Calculated properties

## rhombohedral C18H6Ca3O12(01-15) slab (space group #148), top layer O (out of CO3), then CO2 (out of CO3), H and HC3O
r²SCAN+rVV10 results
outward relaxation of surface O atoms relative to the slab center: -0.43 Å

## orthorhombic MgZn2O3(010) slab (space group #44), top layer ZnO, then MgO
DFT (r2SCAN) results
outward relaxation of surface O atoms relative to the slab center: -0.04 Å
outward relaxation of surface Zn atoms relative to the slab center: -0.22 Å

## tetragonal SrBiSe2F(001) slab (space group #129), top layer Se, then Bi
r²SCAN+rVV10 results
outward relaxation of surface Se atoms relative to the slab center: -0.01 Å

## monoclinic SrIn4(010) slab (space group #12), top layer SrIn4, then SrIn4
DFT (r2SCAN) results
outward relaxation of surface Sr atoms relative to the slab center: -0.13 Å

## orthorhombic MnIr6Al5(001) slab (space group #65), top layer a half-occupied layer of Al, then 3 Ir
DFT (r2SCAN) results
outward relaxation of surface Al atoms relative to the slab center: -0.24 Å

## hexagonal SmAuGe(10-10) slab (space group #186), top layer a half-occupied layer of Sm, then AuGe
DFT (r2SCAN) results
outward relaxation of surface Sm atoms relative to the slab center: -0.37 Å

## triclinic La2Ru2Ga3(010) slab (space group #2), top layer La, then Ga
DFT (r2SCAN) results
outward relaxation of surface La atoms relative to the slab center: -0.27 Å

## orthorhombic Y5Mg13Cu5(001) slab (space group #63), top layer a half-occupied layer of Mg, then Mg and Mg
DFT (r2SCAN) results
outward relaxation of surface Mg atoms relative to the slab center: -0.23 Å

## orthorhombic K2CdPb(100) slab (space group #63), top layer K, then CdPb
DFT (r2SCAN) results
outward relaxation of surface K atoms relative to the slab center: -0.09 Å

## monoclinic La4Ni2Zn3(001) slab (space group #10), top layer Zn, then La
DFT (r2SCAN) results
outward relaxation of surface Zn atoms relative to the slab center: -0.23 Å

## tetragonal UGeS(101) slab (space group #129), top layer S, then Ge
DFT (r2SCAN) results
outward relaxation of surface S atoms relative to the slab center: 0.01 Å

## tetragonal Sr3AlO4F(100) slab (space group #140), top layer Sr, then 2 O
DFT (r2SCAN) results
outward relaxation of surface Sr atoms relative to the slab center: -0.01 Å

## monoclinic Sc4PSe2S(001) slab (space group #10), top layer a half-occupied layer of Se, then 2 Sc
DFT (r2SCAN) results
outward relaxation of surface Se atoms relative to the slab center: -0.04 Å

## triclinic nickel hexafluoroantimonate(001) slab (space group #2), top layer F, then F, F and Sb
r²SCAN+U+rVV10 results
outward relaxation of surface F atoms relative to the slab center: 0.01 Å

## kieserite-type ZnSeO4·H2O(010) slab, top layer 2 O, then 2 H
DFT (r2SCAN) results
outward relaxation of surface O atoms relative to the slab center: -0.09 Å

## NdNiGa2 (space group Cmmm), (131) surface, ending in Ni over Ga
DFT (r2SCAN) results
outward relaxation of surface Ni atoms relative to the slab center: -0.45 Å

## tetragonal LiCa2C3H(110) slab (space group #127), top layer a half-occupied layer of Li2H2, then Ca
DFT (r2SCAN) results
outward relaxation of surface Li atoms relative to the slab center: 0.16 Å
outward relaxation of surface H atoms relative to the slab center: 0.23 Å

## monoclinic MgIn2F4(100) slab (space group #15), top layer In, then F
DFT (r2SCAN) results
outward relaxation of surface In atoms relative to the slab center: 0.19 Å

## trigonal chromium heminitride(10-10) slab (space group #162), top layer a half-occupied layer of Cr2N, then Cr2N and Cr2N
DFT (r2SCAN) results
outward relaxation of surface Cr atoms relative to the slab center: -0.10 Å
outward relaxation of surface N atoms relative to the slab center: 0.12 Å

## tetragonal Ca2SnGe2(110) slab (space group #127), top layer a half-occupied layer of Sn, then Ca
DFT (r2SCAN) results
outward relaxation of surface Sn atoms relative to the slab center: -0.40 Å

## orthorhombic WFeB(001) slab (space group #62), top layer Fe, then B
DFT (r2SCAN) results
outward relaxation of surface Fe atoms relative to the slab center: 0.03 Å

## SiS2-type beryllium dibromide(110) slab, top layer Br, then Br and 2 Be
r²SCAN+rVV10 results
outward relaxation of surface Br atoms relative to the slab center: 0.03 Å

## C7H14Ag2N4S2 (space group P-1), (001) surface, ending in N over AgC
r²SCAN+rVV10 results
outward relaxation of surface N atoms relative to the slab center: -0.79 Å

## hexagonal YNb6Sn6(0001) slab (space group #191), top layer a half-occupied layer of Sn, then Sn
DFT (r2SCAN) results
outward relaxation of surface Sn atoms relative to the slab center: 0.09 Å

## orthorhombic trizirconium tetranitride(100) slab, top layer ZrN, then N
DFT (r2SCAN) results
outward relaxation of surface Zr atoms relative to the slab center: -0.17 Å
outward relaxation of surface N atoms relative to the slab center: 0.02 Å

## C9H7NaO7 (space group P-1), (010) surface, ending in H over O
r²SCAN+rVV10 results
outward relaxation of surface H atoms relative to the slab center: -0.19 Å

## hexagonal Ir6Sn5B2(10-10) slab (space group #189), top layer Sn, then Sn and 2 Ir
DFT (r2SCAN) results
outward relaxation of surface Sn atoms relative to the slab center: 0.26 Å

## triclinic K2Cu3(SeO3)4(010) slab (space group #2), top layer K, then O
DFT (r2SCAN) results
outward relaxation of surface K atoms relative to the slab center: -0.11 Å

## tetragonal CsAgO(001) slab (space group #139), top layer CsAgO, then CsAgO
r²SCAN+rVV10 results
outward relaxation of surface Cs atoms relative to the slab center: 0.01 Å
outward relaxation of surface Ag atoms relative to the slab center: -0.07 Å
outward relaxation of surface O atoms relative to the slab center: -0.10 Å

## NbVF6 (space group P-1), (101) surface, ending in half a plane of F over F
r²SCAN+U results
outward relaxation of surface F atoms relative to the slab center: -0.12 Å

## hexagonal Ba3Nb6Si4O26(10-10) slab (space group #189), top layer 2 O, then Ba
DFT (r2SCAN) results
outward relaxation of surface O atoms relative to the slab center: -0.05 Å

## tetragonal EuIrAl4Si2(001) slab (space group #123), top layer a half-occupied layer of Eu, then Si
DFT (r2SCAN) results
outward relaxation of surface Eu atoms relative to the slab center: -0.29 Å